DFT results

HSE06 hybrid DFT gives C₆H₁₄Cl₂Na₂O₉S₂ (C2/c, #15) a calculated bandgap in the monolayer limit of 6.79 eV.
r²SCAN+rVV10 gives ordered Sn₀.₅Ge₀.₅S₂ (C2/m, #12) a calculated bandgap in the monolayer limit of 1.27 eV, a calculated minimum direct band gap of the monolayer of 1.50 eV and a calculated monolayer band gap with spin-orbit coupling of 1.27 eV.
r²SCAN+U+rVV10 predicts that iron(II) bromide (C2/m, #12) has a calculated bandgap in the monolayer limit of 2.60 eV and a calculated lowest spin-allowed direct gap of the isolated layer of 2.71 eV.
HSE06 hybrid DFT predicts that vanadium disulfide (P6₃/mmc, #194) has a calculated bandgap in the monolayer limit of 0.58 eV.
r²SCAN+rVV10 gives NaAuBr₄·2H₂O (Pnma, #62) a calculated bandgap in the monolayer limit of 1.56 eV and a calculated monolayer band gap with spin-orbit coupling of 1.52 eV.
r²SCAN+rVV10 gives Nb₂IrTe₆ (C2/m, #12) a calculated bandgap in the monolayer limit of 0.00 eV.
HSE06 hybrid DFT predicts that titanium tribromide (P1̄, #2) has a calculated bandgap in the monolayer limit of 2.47 eV.
HSE06 hybrid DFT gives LiWCl₆ (P1, #1) a calculated bandgap in the monolayer limit of 1.37 eV.
HSE06 hybrid DFT gives barium hexafluorophosphate (P4̄m2, #115) a calculated bandgap in the monolayer limit of 10.25 eV.
HSE06 hybrid DFT gives LuSeI (Pmmn) a calculated bandgap in the monolayer limit of 3.16 eV.
HSE06 hybrid DFT predicts that La2(C3H2O6)3·6H2O (R32) has a calculated bandgap in the monolayer limit of 5.89 eV.
HSE06 hybrid DFT predicts that ThTe₂Br₂ (C2/m, #12) has a calculated bandgap in the monolayer limit of 2.18 eV.
r²SCAN+rVV10 predicts that V₃S₂ (I4/mmm, #139) has a calculated bandgap in the monolayer limit of 0.00 eV.
HSE06 hybrid DFT gives C₆H₈AgBrN₂ (P2₁/c, #14) a calculated bandgap in the monolayer limit of 4.11 eV.
HSE06 hybrid DFT gives Sn2SeS3 (R-3m) a calculated bandgap in the monolayer limit of 2.05 eV.
HSE06 hybrid DFT predicts that chromium disulfide (P6₃/mmc, #194) has a calculated bandgap in the monolayer limit of 1.18 eV.